DFT results

With HSE06 on r²SCAN geometries, we obtain for interstitially incorporated La in amorphous Si3N4 (mean over the most stable site of each cell) (remark: not checked against measurements; a learned potential made the glass; the guest binds to a flaw of the glass in some cells; charge or spin leaves the guest in some cells) an ε(1+/0) − Ev of 3.25 eV.
With DFT-HSE06, we obtain for an extra O atom on the surface of free-standing puckered monolayer GeS (remark: the defect holds the carrier little better than the perfect sheet does; the carrier is lower when delocalised; the same atoms are lower as another defect; one charge is never the lowest in HSE06 (negative U); such values missed their lab check) an ε(1+/0) − Ev of -0.45 eV, an Ec − ε(1+/0) of 2.91 eV and a CTL (+1/0) w.r.t. vacuum of -6.04 eV.